First-principles data

## Cu3 Fe1 Sb4 Te4 in Pm, monoclinic
PET-OMat-S (machine-learned potential) results
remark: not the ground state
bulk modulus: 44 GPa

## As2 Ba1 Ni1 V1 in I-4m2, tetragonal
MACE-MPA-0 (machine-learned potential) results
bulk modulus: 71 GPa

## TiTaW in P3m1
EAM (force field) results
bulk modulus: 175 GPa

## Ni1 O4 Sb1 in I41md, tetragonal
CHGNet 0.3.0 (machine-learned potential) results
bulk modulus: 115 GPa

## ordered InAs0.25Sb0.75 in I-42m, tetragonal
r2SCAN results
bulk modulus: 46 GPa

## Mo5 Ta1 in C2/m, monoclinic
PET-MAD-S 1.6 (machine-learned potential) results
bulk modulus: 176 GPa

## Ge4 Mo1 V1 in Cmme, orthorhombic
PBEsol results
bulk modulus: 164 GPa

## C1 Sn1 Y2 in P63/mmc, hexagonal
PET-OMat-S (machine-learned potential) results
bulk modulus: 73 GPa

## Rb3TiCl6 in R-3
PET-OMat-S (machine-learned potential) results
bulk modulus: 14 GPa

## ZrCoBi in F-43m
MACE-MPA-0 (machine-learned potential) results
bulk modulus: 150 GPa

## ordered Sr0.5Ca0.5Cu2Al3 in P6/mmm, hexagonal
PET-OMAD-S (machine-learned potential) results
bulk modulus: 78 GPa

## Co2NiCu2 in R-3m
EAM (force field) results
bulk modulus: 148 GPa

## TaV3Mn2Os2 in I4mm
MACE-MPA-0 (machine-learned potential) results
bulk modulus: 272 GPa

## Mg1 Pb1 Se3 Sn1 in P3m1, trigonal
PBEsol results
bulk modulus: 58 GPa

## potassium fluorohafnate in P-62m, hexagonal
PBEsol results
bulk modulus: 57 GPa

## Fe1 N1 S1 in Pmn21, orthorhombic
r2SCAN results
bulk modulus: 197 GPa

## Ni1 Si2 Sr1 in R3m, rhombohedral
PET-OMat-S (machine-learned potential) results
bulk modulus: 78 GPa

## ordered ZnSe0.5S0.25Te0.25 in I-42m, tetragonal
SevenNet-l3i5 (machine-learned potential) results
bulk modulus: 58 GPa

## Au5 Pd4 in Immm, orthorhombic
EAM (force field) results
bulk modulus: 176 GPa

## ordered In0.75Al0.25As0.5Sb0.5 in P3m1, trigonal
PBEsol results
bulk modulus: 50 GPa

## As1 Bi6 Sb2 Sn3 in C2/m, monoclinic
MACE-MPA-0 (machine-learned potential) results
bulk modulus: 45 GPa

## Al3 Nb2 Ru1 in P63/mmc, hexagonal
PET-MAD-S 1.6 (machine-learned potential) results
bulk modulus: 172 GPa

## LaCo2Ga5 in Immm
PET-OMat-S (machine-learned potential) results
bulk modulus: 85 GPa

## ordered Mg0.5Zn0.375Cd0.125Te in C2, monoclinic
PET-OMat-S+D3(BJ) (machine-learned potential) results
bulk modulus: 42 GPa

## ordered Zn0.5Hg0.5Te0.125S0.125Se0.75 in Pm, monoclinic
MACE-MPA-0 (machine-learned potential) results
bulk modulus: 45 GPa

## Fe2 Mn1 Pt8 in C2/m, monoclinic
PBEsol results
bulk modulus: 241 GPa

## Ge2 In1 La2 in P4/mbm, tetragonal
r2SCAN results
bulk modulus: 61 GPa

## Al1 Fe1 Hf1 Rh1 in F-43m, cubic
PBEsol results
bulk modulus: 202 GPa

## ordered Sr1.5Ca0.5RhAgN in Fmmm, orthorhombic
PBEsol results
bulk modulus: 74 GPa

## ordered Cs0.5Rb0.5KPtTe2 in C2, monoclinic
HISS results
bulk modulus: 25 GPa

## Ag8 In1 in I4/mmm, tetragonal
SevenNet-0 (machine-learned potential) results
bulk modulus: 87 GPa

## Ba2 In1 Te4 in P21/m, monoclinic
PBEsol results
bulk modulus: 28 GPa